Computed values

| Formula | Space group | System | Theory | Remark | Result |
|---|---|---|---|---|---|
| hafnium diboride | P6/mmm, no. 191 | diffusion of interstitial tin | optB86b-vdW on r2SCAN geometries | not checked against measurements; may not be converged with the cell's size | formation energy of the highest transition state for Sn migration, referenced to bulk Sn 16.78 eV |
| hydroxylated rutile SnO2(110) (4.7 terminal OH nm⁻², 4.7 bridging OH nm⁻²) | - | reaction O-H* + Sn(OtBu)4 → O-Sn(OtBu)3* + tBuOH (first ligand exchange), 1.29 nm² supercell | r2SCAN+rVV10 | crowded by its periodic images; sensitive to the slab's thickness | zero-point correction to E_ads before reaction -0.07 eV |
| Pca2_1 Hf0.5Zr0.5O2(111) ferroelectric capacitor with Pt(111) electrodes under short-circuit boundary conditions | - | 6 cation planes thick, ordered alloy, fcc Pt strained to fit the film, abrupt single-domain model, polarization counted from cubic fluorite, with 1 O removed for each outermost cation at its top interface, at the bottom electrode | TASK on r2SCAN+rVV10 geometries | the same calculation in r2SCAN+rVV10 missed its lab check; an electrode reconstructed; includes any change in the interface's bonding | change in electron Schottky barrier height on polarization reversal (P away from minus toward the electrode) -0.21 eV |
| a-InGaZnO (In:Ga:Zn = 4:1:1) | - | O atom (bonded to 4 In; 2.90 Å from the defect) at an O vacancy with one H 2.9 Å away (charge -1; as H on metal; the missing O was bonded to 3 In and 1 Zn; the metals nearest to the vacant site are In at 1.9 Å, In at 2.1 Å, Zn at 2.2 Å, In at 2.2 Å and In at 3.6 Å) | r2SCAN | not checked against measurements; a learned potential made the glass; it may ionize in a larger cell; metals trap two of the electrons, and in HSE06 such forms are almost never as stable as charge +1; without the cell's charged background, about 0.2 eV higher per unit of positive charge; with the core hole its sign may differ | initial-state O 1s core-level binding energy shift relative to the O average in the defect-free film 0.41 eV; initial-state O 1s core-level binding energy shift relative to the same atom in the defect-free structure 0.05 eV |